Computed values

compound  space group  functional  calculated lowest direct energy gap at the G0W0 level including spin–orbit interaction [eV]  calculated minimum direct gap minus fundamental gap from G0W0 with spin-orbit coupling [eV]
GaAl3As4  P-43m  G0W0 from r2SCAN (with r2SCAN's spin-orbit coupling added)  2.27  0.19
monocalcium aluminate  Fd-3m  G0W0 from r2SCAN  7.48  0.33
Mg3W4Se4S4Cl6  P3  G0W0 from r2SCAN (with r2SCAN's spin-orbit coupling added)  2.22  0.00
RbAgZrSeS2  Cmcm  G0W0 from r2SCAN (with r2SCAN's spin-orbit coupling added)  1.51  0.00
BaSr2Ca2Si2N6  C2/c  G0W0 from r2SCAN (with r2SCAN's spin-orbit coupling added)  3.26  0.15
Mg3Te2I2  R-3m  G0W0 from r2SCAN (with r2SCAN's spin-orbit coupling added)  3.33  0.91
MgIn2SiAs4  I-42m  G0W0 from r2SCAN (with r2SCAN's spin-orbit coupling added)  1.46  0.00
MgIn2S4  Fd-3m  G0W0 from r2SCAN (with r2SCAN's spin-orbit coupling added)  3.10  0.00
Ba6V12O35(O2)  P1  G0W0 from r2SCAN (with r2SCAN's spin-orbit coupling added)  5.07  0.02
Zn2AlAsSe2  C222  G0W0 from r2SCAN (with r2SCAN's spin-orbit coupling added)  2.52  0.00
AsTeS2  P1  G0W0 from r2SCAN (with r2SCAN's spin-orbit coupling added)  1.87  0.08
KBeAs  P63/mmc  G0W0 from r2SCAN (with r2SCAN's spin-orbit coupling added)  2.18  0.00
Cs2Na2SnSi11As10P2  P1  G0W0 from r2SCAN (with r2SCAN's spin-orbit coupling added)  2.11  0.09
SrPb2Cd2S3F4  C2  G0W0 from r2SCAN (with r2SCAN's spin-orbit coupling added)  3.45  0.14
Sr2AuAs  Fm-3m  G0W0 from r2SCAN (with r2SCAN's spin-orbit coupling added)  0.90  0.00
CdZnGe2P4  I-4  G0W0 from r2SCAN (with r2SCAN's spin-orbit coupling added)  1.88  0.01
HfGe4O10  Pbcn  G0W0 from r2SCAN (with r2SCAN's spin-orbit coupling added)  4.80  0.00
K6Li5TlBa5Zn6GeF36  Cm  G0W0 from r2SCAN (with r2SCAN's spin-orbit coupling added)  6.96  0.02
Be7H4Te5  P3  G0W0 from r2SCAN (with r2SCAN's spin-orbit coupling added)  4.28  1.06
silicon diselenide  I-42d  G0W0 from r2SCAN (with r2SCAN's spin-orbit coupling added)  4.07  0.10
Bi5As11O23  P1  G0W0 from r2SCAN (with r2SCAN's spin-orbit coupling added)  3.47  0.06
AgZn3Pd(PO4)3  C2/c  G0W0 from r2SCAN (with r2SCAN's spin-orbit coupling added)  3.49  0.01
TlBi15O8F32  P1  G0W0 from r2SCAN (with r2SCAN's spin-orbit coupling added)  4.76  0.00
CaPbCdF6  P-3m1  G0W0 from r2SCAN (with r2SCAN's spin-orbit coupling added)  6.60  0.55